DFT results

WC predicts that LiLa2RuO6 in C2/m (remark: doubtful: it includes the strain energy of another functional's geometry) has a formation energy per atom of -2.7 eV/atom. rev-vdW-DF2 gives Sn2HfSiO6 in R3 a formation energy per atom of -2.5 eV/atom. MACE-MPA-0 (machine-learned potential) gives EuCd2 in Imma a formation energy per atom of -0.4 eV/atom. PBEsol predicts that Ta4Fe2NiPdSn4 in I-4 has a formation energy per atom of -0.3 eV/atom.